Calculated properties

- LaSbO₄ (P2₁/c): DD-RSH-CAM with spin-orbit coupling theoretical DD-RSH-CAM direct–fundamental gap difference E_g,dir − E_g 0.00 eV